First-principles data

FeCa₂H₆ (Fm3̄m, cubic) by DFT (PBEsol) → volume 9.2 Å³ per atom